Simulation summary

- [RuF₂(H₂O)₄]²⁺ in aqueous solution, octahedral, triplet: B3LYP-D4/C-PCM with no outer waters bond length from Ru to F 1.860 Å, bond length from Ru to water 2.027 Å
- aqueous [RuF(H2O)5]²⁺, octahedral, doublet: B3LYP-D4/C-PCM with no outer waters bond length from Ru to F 1.927 Å, shortest bond length from Ru to water 2.039 Å, longest bond length from Ru to water 2.094 Å